compound & space group & theory & result \\
\hline
La2FeRuSi2 & P-4m2 & DFT (r2SCAN) & V_zz(La) 1.63 ×10²¹ V/m²; La-site field-gradient asymmetry parameter 0.66; La quadrupolar coupling constant C_Q (absolute value) 8.10 MHz; max. NQR freq. (La) 1.66 MHz; V_zz(Fe) -0.44 ×10²¹ V/m²; Fe-site field-gradient asymmetry parameter 0.00 \\
C16H12Br2CuN4 & P-1 & r²SCAN+rVV10 & enthalpy of formation -0.04 eV atom⁻¹ \\
tetragonal SrTaO₃ & P4/mbm, No. 127 & DFT (r2SCAN) & reflectance at 450 nm 5 %; reflectance at 550 nm 18 %; reflectance at 633 nm 80 %; reflectance at 650 nm 84 % \\
triclinic FeO(O₂)(SO₄) & P-1, No. 2 & r²SCAN+rVV10 & elastic constant C24 1.3 GPa; elastic constant C25 -3.6 GPa; elastic constant C26 0.2 GPa; elastic constant C34 -1.6 GPa; elastic constant C35 3.6 GPa; elastic constant C36 0.7 GPa \\
SiP2O7 & P21/c & DFT (r2SCAN) & bulk modulus divided by modulus of rigidity 1.53; longitudinal wave speed c_L 9.93 km/s; shear wave velocity 5.87 km/s; average speed of sound 6.50 km/s; Debye characteristic temperature 917 K; minimum lattice thermal conductivity κ_min 2.7 W/m·K \\
trigonal CoAuSb₂ & P-3m1, No. 164 & DFT (r2SCAN) & plasma energy 5.34 eV; root mean square (RMS) electron velocity on the Fermi surface 6.59 ×10⁵ m/s; bulk resistivity × electron mean free path 12.0 ×10⁻¹⁶ Ω m²; lowest free-carrier plasma energy 4.12 eV; ω_p,max 5.86 eV; figure of merit ρλ along the optimal transport axis 9.99 ×10⁻¹⁶ Ω m² \\
La2ScRhO6 & P21/c & GW (G₀W₀@r²SCAN) & calculated electronic band gap 3.57 eV \\
orthorhombic CaLaCuTeSe₂ & Cmcm, No. 63 & r²SCAN+rVV10 shifted to the HSE06 gap & calculated absorption onset energy minus bandgap 0.72 eV; direct-transition absorption onset at α = 10 × 10⁴ cm⁻¹ 3.13 eV; α_direct at λ = 589 nm 0.37 per μm; maximum theoretical PV efficiency for a 0.5-micrometer-thick absorber (direct absorption only) 13.2 % \\
monoclinic CaLaMnTiO₆ & Pc, No. 7 & r²SCAN+U & number of 3d electrons per titanium atom in filled states 1.9; centroid of the occupied Ti 3d PDOS (E_VBM = 0) -4.54 eV; number of 2p electrons per oxygen atom in filled states 5.0; centroid of the occupied O 2p PDOS (E_VBM = 0) -3.61 eV \\
orthorhombic YMgPt₄Si₂ & Amm2, No. 38 & DFT (r2SCAN) & reflectance at 450 nm 44 %; reflectance at 550 nm 45 %; reflectance at 633 nm 51 %; reflectance at 650 nm 51 % \\
PdF2 & P3121 & DFT (r2SCAN) & effective mass of holes in the a–b plane 5.2 m0; m_h* along c 4.5 m0 \\
hexagonal Hf₃RhPd₂Ga₃ & P-6, No. 174 & DFT (r2SCAN) & enthalpy of formation -0.81 eV atom⁻¹ \\
triclinic Rb₇NaZn₂O₆ & P-1, No. 2 & r²SCAN shifted to the HSE06 gap & refractive index in the long-wavelength limit 1.74; optical permittivity ε_opt 3.03; real part of the complex refractive index at 589 nm 1.79; static electronic birefringence 0.053; birefringence at 589 nm 0.074; reciprocal dispersive power 17 \\
Y4Ir2Ag & R-3m & DFT (r2SCAN) & number of 4d electrons per yttrium atom in filled states 2.1; normalized first moment of the occupied Y 4d projected density of states about E_F -2.26 eV; number of 5d electrons per iridium atom in filled states 8.1; normalized first moment of the occupied Ir 5d projected density of states about E_F -2.62 eV; number of 4d electrons per silver atom in filled states 9.7; normalized first moment of the occupied Ag 4d projected density of states about E_F -5.63 eV \\
monoclinic Ca₃Pd₄Zn₂ & C2/m, No. 12 & DFT (r2SCAN) & Bader volume averaged over Ca sites 14.7 Å³; Bader volume averaged over Pd sites 26.3 Å³; Bader volume averaged over Zn sites 18.8 Å³ \\
triclinic C₁₅H₁₈N₂O₃ & P-1, No. 2 & r²SCAN+rVV10 & closest H–N contact distance 1.04 Å; closest C–H contact distance 1.08 Å; closest C–O contact distance 1.23 Å; closest O–N contact distance 1.27 Å; closest C–N contact distance 1.32 Å; shortest C–C distance 1.38 Å \\